With HSE06, we obtain for CaZnS2O8 (P-4n2, no. 118) a theoretical band gap of 6.47 eV.
Calculations on Cu2SrSiSe4 (P3121, no. 152) with HSE06 yield a theoretical band gap of 2.48 eV.
With HSE06, we obtain for MnSn4O24P5 (P1, no. 1) a theoretical band gap of 1.69 eV.
Calculations on ThY2KSb2Te2 (P63/mmc, no. 194) with r2SCAN+rVV10 yield a theoretical band gap of 0.00 eV.
Calculations on Sr5O4Te (Cmmm, no. 65) with r2SCAN yield a theoretical band gap of 2.60 eV.
With DD-r2SCANH with spin-orbit coupling, we obtain for Sb2OSe2 (C2/m) a theoretical band gap of 1.51 eV.
With r2SCAN, we obtain for Zr8ON8 (R3m, no. 160) a theoretical band gap of 0.00 eV.
Calculations on ordered In0.5Ga0.5As (Pna21, no. 33) with r2SCAN+rVV10 yield a theoretical band gap of 0.54 eV. Experimentally, In0.5Ga0.5As (alloy) has a band gap of 0.8 eV (polycrystal, 100 K, direct, n = 5e16 to 2.5e18 cm-3, photoconductivity).